Simulation summary

Task: estimate the HSE06 result for chalcopyrite GaAgS2 [I-42d].
Answer: enthalpy of formation -0.64 eV per atom
When GaAgS2 (I-42d) is measured, the formation enthalpy is -302.8 kJ/mol (298 K, EMF).

Q: What does r²SCAN give for In2Ga4O9 [P-3c1]?
A: The enthalpy of formation is -1.96 eV per atom.